{"formula": "AlO3Y", "sg": "Pnma", "xc": "an optimally tuned hybrid (PBE-based)", "tuned short-range Hartree–Fock exchange fraction [%]": 30.5, "spread Ω of the Wannier function used in the optimal tuning [Å²]": 1.11}
{"formula": "enargite-type Cu3PS4", "xc": "an optimally tuned hybrid (PBE-based)", "tuned short-range Hartree–Fock exchange fraction [%]": 24.4, "spread Ω of the Wannier function used in the optimal tuning [Å²]": 3.27}
{"formula": "ordered Sr0.5Ca0.5Se", "sg": "R-3m", "xc": "an optimally tuned hybrid (PBE-based)", "tuned short-range Hartree–Fock exchange fraction [%]": 40.0, "spread Ω of the Wannier function used in the optimal tuning [Å²]": 2.40}
{"formula": "beta-B4O7Zn", "xc": "an optimally tuned hybrid (PBE-based)", "tuned short-range Hartree–Fock exchange fraction [%]": 34.4, "spread Ω of the Wannier function used in the optimal tuning [Å²]": 0.76}
{"formula": "Ba7HgO28Sr6", "sg": "P-1", "xc": "an optimally tuned hybrid (PBE-based)", "tuned short-range Hartree–Fock exchange fraction [%]": 36.4, "spread Ω of the Wannier function used in the optimal tuning [Å²]": 1.97}
{"formula": "Ba3Sr3Be2O8", "sg": "P-6", "xc": "an optimally tuned hybrid (PBE-based)", "tuned short-range Hartree–Fock exchange fraction [%]": 24.5, "spread Ω of the Wannier function used in the optimal tuning [Å²]": 1.68}
{"formula": "CdCl2", "sg": "P42/mnm", "xc": "an optimally tuned hybrid (PBE-based)", "tuned short-range Hartree–Fock exchange fraction [%]": 42.4, "spread Ω of the Wannier function used in the optimal tuning [Å²]": 1.37}
{"formula": "OsP4Si2", "sg": "Pc", "xc": "an optimally tuned hybrid (PBE-based)", "tuned short-range Hartree–Fock exchange fraction [%]": 9.3, "spread Ω of the Wannier function used in the optimal tuning [Å²]": 2.40}
{"formula": "CuMg4O12V3", "sg": "I-42d", "xc": "an optimally tuned hybrid (PBE-based)", "tuned short-range Hartree–Fock exchange fraction [%]": 35.3, "spread Ω of the Wannier function used in the optimal tuning [Å²]": 1.39}
{"formula": "Sc2AlSiSe4", "sg": "P-3m1", "xc": "an optimally tuned hybrid (PBE-based)", "tuned short-range Hartree–Fock exchange fraction [%]": 27.0, "spread Ω of the Wannier function used in the optimal tuning [Å²]": 2.10}
{"formula": "AgCaHg2O6SrY", "sg": "P21/m", "xc": "an optimally tuned hybrid (PBE-based)", "tuned short-range Hartree–Fock exchange fraction [%]": 26.1, "spread Ω of the Wannier function used in the optimal tuning [Å²]": 1.21}
{"formula": "BeP2Sn", "sg": "P-4m2", "xc": "an optimally tuned hybrid (PBE-based)", "tuned short-range Hartree–Fock exchange fraction [%]": 21.7, "spread Ω of the Wannier function used in the optimal tuning [Å²]": 2.98}